Simulation summary

When [MoO2F(OH)(H2O)2](aq) (octahedral, spin multiplicity 1) is calculated with ωB97M-V/SMD//B3LYP-D4 with 12 explicit outer waters, the total intrinsic atomic orbital (IAO) charge on the outer waters is 0.21 e. When gaseous SnHMe3 (name: hydridotrimethyltin) is calculated with ωB97M-V without VV10//ωB97X-D3(BJ), the dipole moment μ is 0.55 D. We ran HSE06 on r²SCAN+rVV10 geometries on a free-standing (001) film of 6 cation layers cut from polar orthorhombic (Pca21) ZrO2 (polar axis c, at -3% biaxial strain, bare, faces named by its polarization as cut) (remark: not checked against measurements) and found that its total energy of the uncleaved crystal at matching strain relative to that of undeformed monoclinic bulk (space group P21/c) is 147.8 meV per cation. We ran HSE06-D3(BJ)//r²SCAN+rVV10 on the reaction Ru(tmm)(CO)3 → Ru(tmm)(CO)2* + CO (Ru(tmm)(CO)3 = tricarbonyl(trimethylenemethane)ruthenium) on amorphous TiO2 film surface with an areal OH density of 4.1/nm² (slab cell with a surface area of 1.46 nm²) (remark: r2SCAN+rVV10 missed its lab check on barriers; a lower path may exist; one patch of a glass that a learned potential made) and found that its activation energy from the adsorbed state is 1.83 eV and its apparent barrier (transition state vs. separated reactants) is 0.80 eV. We ran r²SCAN+rVV10 on the etch step (*N)3Si(NH2) + H2O(g) → (*N)3Si(OH) + NH3(g) (H2O replacing NH2) on a-Si3N4 with 4.3 NH2/nm² and 4.3 NH/nm² (at the Si atom initially coordinated to four N atoms at 1.72, 1.75, 1.77 and 1.77 Å, breaking the 1.72 Å bond, 1.16 nm² supercell) (remark: this method missed its lab check on barriers; its edge-sharing tetrahedra may be unusually reactive; one patch of a glass that a learned potential made; one site of one small amorphous model; the surface is metastable, as it has a lower form) and found that its activation barrier relative to the adsorbed reactants is 1.58 eV, its E(TS) − E(separated reactants) is 0.84 eV and its E(TS) − E(adsorbed products) is 1.65 eV. We ran r²SCAN+rVV10 on wurtzite AlN containing 16.7 at.% lutetium relative to total cations ((0001) film with εxx = εyy = 0% in the film plane, one Al40Lu8N48 SQS supercell, all dipoles reversed together via the layered hexagonal structure) and found that its mean displacement of the anion sublattice relative to the cation sublattice is 1.145 Å and its mean effective charge of an anion over its switching displacement is -2.99 e. When the transition state in the aqueous cleavage of the Si-H bond of SiH2(SiH3)-H (a cluster model of silicon) by water (3 further explicit waters, in pure water, direct path with no adduct; at this point: Si-O forms, Si-H breaks and 4 H transfers) is calculated with ωB97M-V/SMD//B3LYP-D4, the Wiberg bond index of the Si–H bond to the leaving group is 0.58, the IAO-derived charge of the silicon center is 0.62 e, the IAO partial charge of the leaving hydrogen atom is -0.32 e and the Wiberg index of the developing Si···O bond is 0.44. We ran r²SCAN on an O atom (bonded to 1 Ga and 2 Zn; 3.56 Å from the defect) at interstitial H (charge -1; as H on metal; nearest metals Zn at 1.6 Å, Zn at 1.8 Å, Zn at 3.3 Å, Ga at 3.4 Å and Ga at 3.7 Å) in reduced-density amorphous InGaZnO4 (ρ = 5.24 g cm⁻³) (remark: not checked against measurements; a learned potential made the glass; usually not the lowest form at this charge; without the cell's charged background, about 0.2 eV higher per unit of positive charge; with the core hole its sign may differ) and found that its O 1s binding energy shift in the initial-state approximation, relative to the O mean in the pristine film is -0.45 eV and its initial-state chemical shift of the O 1s XPS binding energy from the same atom's defect-free value is 0.04 eV.